Calculated properties

When an ordered monolayer of the thiol C11H24S (R-SH → RS* + ½ H2, R = undecyl) on clean iridium (111) surface (5.24 molecules per nm², 1 per cell) is calculated with rev-vdW-DF2 (remark: this kind of calculation missed its lab check; such tilts were far too large), the chain tilt with respect to the substrate normal is 3 degrees.
We ran r2SCAN on vacancy-assisted Zn migration in CoSi<sub>2</sub> (space group Fm-3m, No. 225) (on Si's site, paired with a vacancy of Si, rich limits set by the pure elements or spontaneous vacancies, ignoring other compounds) (remark: this method missed its lab check; a structure wasn't relaxed in its final electronic state; an upper bound; diffusion in real samples may be far faster) and found that its activation energy for diffusion including vacancy formation in the cobalt-rich limit is 3.04 eV and its activation energy for diffusion including vacancy formation in the silicon-rich limit is 3.66 eV.
When an O atom (bonded to 3 In; 2.74 Å from the defect) at interstitial H (charge -1; as H on metal; nearest metals In at 1.8 Å, In at 2.1 Å, In at 2.8 Å, In at 3.1 Å and In at 3.2 Å) in amorphous In-Zn oxide (In:Zn = 5:1) is calculated with HSE06 on r2SCAN geometries (remark: such values missed their lab check; a learned potential made the glass; usually not the lowest form at this charge), the C_Q (e²qQ/h) of ¹⁷O is 6.22 MHz.
When interstitial Ar at the 90° Shockley partial in Si (space group Fd-3m) (Burgers vector 1/6⟨112⟩, line along ⟨110⟩, glide plane (111), core structure: glide set, with the double-period reconstruction, one defect per 15.4 Å of line) is calculated with r2SCAN (remark: this method missed its lab check), the binding energy to the dislocation in charge state 0 (positive = attractive) is 3.09 eV.
We ran r2SCAN+rVV10 on the band of the wag of CH2 bonded to C and two Rh (one mode per cell) at the reacting site before the step Et* + H* → C2H6 (earlier: C2H6 dissociates at a bond to H) on bare Rh(111) (1.0 nm² cell) (remark: not checked against measurements) and found that its out-of-plane IR intensity per cell is 2.7 km/mol.
When the band of the Al-O stretch of OH bonded to Al and Hf (one mode per cell) at the reacting site after the step O-H* + HfCl4 → O-HfCl3* + HCl on AlN(10-10) with all Al on-top sites singly occupied by OH and all N on-top sites by H (0.9 nm² cell) is calculated with rev-vdW-DF2 (remark: the product may have lower forms), the average length of the stretching bonds is 1.787 angstrom.
When Cr migration by the vacancy mechanism in Mo3Al (space group Pm-3n) (on Mo's site, paired with a vacancy of Mo) is calculated with optB86b-vdW on r2SCAN geometries (remark: the same calculation in r2SCAN missed its lab check; an upper bound), the activation energy for diffusion with a frozen-in vacancy concentration is 2.97 eV.
We ran HSE06 ΔSCF on r2SCAN geometries on an O atom (of a hydroxyl; neighbours Zn at 2.12 Å (which has 4 O), In at 2.13 Å (5 O), In at 2.25 Å (6 O); H at 1.023 Å; 1.02 Å from the defect) at interstitial H (charge +1; as a hydroxyl; nearest metals In at 2.6 Å, In at 2.7 Å, In at 2.7 Å, Zn at 2.8 Å and In at 2.9 Å) in a-InZnO (In:Zn = 2:1) (remark: a learned potential made the glass; includes a lasting rearrangement of the glass; without the cell's charged background, about 0.2 eV higher per unit of positive charge) and found that its core-electron binding energy shift ΔCEBE of O 1s from the O mean in the defect-free film is 1.40 eV.
We ran r2SCAN on an Os atom occupying a Ti lattice site in tetragonal SrTiO<sub>3</sub> (space group I4/mcm, No. 140) (charge +4) and found that its mean Bader charge on 6 O atoms at 1.9 Å from the defect centre is -1.05 e, its mean Bader charge on 8 Sr atoms at 3.5 Å from the defect centre is 1.64 e, its atoms-in-molecules (AIM) charge of one titanium atom 4.0 Å from the defect's center is 2.29 e, its atoms-in-molecules (AIM) charge of one oxygen atom 4.2 Å from the defect's center is -1.28 e, its atoms-in-molecules (AIM) charge of one oxygen atom 4.3 Å from the defect's center is -1.28 e and its atoms-in-molecules (AIM) charge of one titanium atom 5.5 Å from the defect's center is 2.31 e.
We ran RPBE on GaSb (space group F-43m) (under a constant hydrostatic pressure of 4 GPa) and found that its lattice constant a is 6.115 angstrom. In experiments on GaSb (zincblende, F-43m) at ambient pressure, a = 6.12 Å (293 K).
We ran PBEsol on HSE06 geometries on a Li atom occupying a Zr lattice site in baddeleyite (ZrO<sub>2</sub>) (charge -2, spin 1/2, about C1 symmetry, nucleus: Zr with 7 O at 2.05 to 2.25 Å, 2.23 Å from the atom with the most spin) (remark: this charge is never the stable one) and found that its quadrupole interaction constant eQV_zz/h for zirconium-91 is -24.3 MHz and its Voronoi spin population of the atom is -0.013 electrons.
When perovskite SrZrO<sub>3</sub>:Bi,Li (1 Bi_Sr + 1 Li_Sr per 8 f.u.) (lowest arrangement found, stress-free, space group Pm, pseudocubic axes a ≤ b ≤ c, single domain at 0 K and fixed strain) is calculated with LDA (remark: not checked against measurements; the cell is polar, so this may be a frozen ferroelectric's response), the dielectric constant along c between fields of ±1 MV/cm is 38.5, the field-induced polarisation along c at 1 MV/cm, stiffer sense is 3.26 μC cm⁻², the stored energy density at 1 MV/cm along c (stiffer field polarity) is 1.63 J/cm³, the induced polarization at 1 MV/cm in the softer direction along the c axis is 3.38 μC cm⁻² and the U<sub>stored</sub> (E = 1 MV/cm, E ∥ c, softer polarity) is 1.71 J/cm³.
We ran ωB97M-V/SMD//B3LYP-D4 with 12 explicit outer waters and a learned potential's vibrations on the aqueous conversion of [Ge(C2H3O2)2(OH)3]⁻ (trigonal bipyramidal, singlet, ligand bound by 2 carboxyl O) to [Ge(C2H3O2)2(OH)3(H2O)]⁻ (octahedral, singlet, ligand bound by 2 carboxyl O) (balanced by liquid water; ligand, in any protonation state: acetate) (remark: not checked against measurements; unsure by about 10 kJ/mol) and found that its standard-state Gibbs free energy change (25 °C) is 21.0 kJ/mol.
We ran r2SCAN on an O atom (bonded to 1 In, 1 Ga and 1 Zn; 2.63 Å from the defect) at an O vacancy holding one H (charge -1; as H on metal; the missing O was bonded to 1 In, 1 Ga and 1 Zn; nearest metals In at 1.6 Å, Zn at 1.9 Å, Ga at 2.1 Å, Ga at 3.1 Å and Ga at 3.3 Å) in non-crystalline In–Ga–Zn oxide with [In]:[Ga]:[Zn] = 1:2:1 (remark: not checked against measurements; a learned potential made the glass; it may ionize in a larger cell; metals trap two of the electrons, and in HSE06 such forms are almost never as stable as charge +1; includes a lasting rearrangement of the glass; without the cell's charged background, about 0.2 eV higher per unit of positive charge; with the core hole its sign may differ) and found that its initial-state ΔBE(O 1s) vs. the O mean in the defect-free film is -0.23 eV and its initial-state O 1s core-level binding energy shift relative to the same atom in the defect-free structure is -0.48 eV.
When a Ca atom occupying a Ga lattice site paired with the O vacancy in β-Ga<sub>2</sub>O<sub>3</sub> (on the O site with 3 Ga neighbours at a mean 1.91 Å and the Ga site with 6 O neighbours at a mean 2.00 Å, net spin 0 μB at charge +1 and 1 μB at charge 0) is calculated with DD-r2SCAN (remark: one charge is never the lowest (negative U); one vibration describes it poorly; the host also self-traps holes; such values missed their lab check), the emission FWHM at 0 K for hole capture in charge state 0 is 0.50 eV.
When SiH<sub>3</sub>Cl(a) → SiH<sub>2</sub>Cl(a) + H(a) on Si-terminated t-MoSi<sub>2</sub>(112) predosed to a coverage of 16.9 F atoms/nm² (1.24 nm² cell) is calculated with RPBE//rev-vdW-DF2 (remark: the surface itself rearranges; the layer rearranges into a higher form than its reference, and a lower one may exist; the layer has a lower arrangement that the search missed; may include a further rebuilding of the surface), the reverse activation energy relative to the separately adsorbed products is 1.22 eV.